r²SCAN predicts that a C interstitial defect complexed with Bi on a lattice site (C<sub>i</sub>–Bi<sub>Si</sub>) in Si (q = +1) (remark: such values missed their lab check; one k-point can split like atoms by about 0.3 eV; the frozen core may make Si's shifts 10 to 20% too large) has an initial-state Si 2p binding-energy shift from the perfect crystal (mean over 2 atoms 4.8 Å from the defect's centre) of -0.01 eV and an initial-state Si 2p binding-energy shift from the perfect crystal (one atom 6.0 Å from the defect's centre) of 0.36 eV.